Computed values

## cubic InIrHfMg (space group F-43m)
optB86b-vdW results
theoretical Eg: 0.74 eV

## tetragonal LiRbTe (space group P4/nmm)
HSE06 results
theoretical Eg: 3.16 eV

## rhombohedral WCd2BaO6 (space group R3)
PBE0 results
average volume per atom: 13.8 Å³/atom

## monoclinic MnLiO2
r2SCAN+U+rVV10 results
ΔE vs. competing phases: 19 meV/atom

## hexagonal CrAs (space group P6_3/mmc)
PBE results
enthalpy of formation: -0.19 eV per atom

## Cs5Co2F12 (space group R3m)
r2SCAN+U results
enthalpy of formation: -2.61 eV per atom

## rhombohedral RuCsCl6 (space group R-3)
r2SCAN+rVV10 results
theoretical density: 3.44 g/cm3
ΔE vs. competing phases: -8 meV/atom
atomisation energy per atom: 3.11 eV per atom

## tetragonal GaInMgTe4 (space group I-4)
DD-r2SCANH with spin-orbit coupling results
theoretical Eg: 2.31 eV

## LiMnTiO4 (space group C2/c)
r2SCAN+U results
theoretical density: 3.89 g/cm3
ΔE vs. competing phases: 25 meV/atom

## WCl4 (space group C2/m)
r2SCAN+U results
enthalpy of formation: -0.96 eV per atom
experiment: WCl4 (rhombohedral): formation enthalpy = -443.5 kJ/mol (298 K)

## cubic RhAgCs2Cl6 (space group Fm-3m)
r2SCAN+rVV10 results
average volume per atom: 25.7 Å³/atom

## YFe2Co3 (space group P6/mmm)
PBE results
enthalpy of formation: -0.14 eV per atom

## tetragonal Mn2ZnCs2Te4 (space group P4_2/nnm)
r2SCAN+rVV10 results
enthalpy of formation: -0.90 eV per atom

## tetragonal TlBI4 (space group I4_1/amd)
r²SCAN results
total magnetic moment per atom: 0.00 μB/atom

## triclinic PbSrP2Se6 (space group P-1)
r2SCAN+rVV10 results
total magnetic moment per atom: 0.00 μB/atom

## orthorhombic CuMgSr (space group Pnma)
r²SCAN results
average volume per atom: 25.6 Å³/atom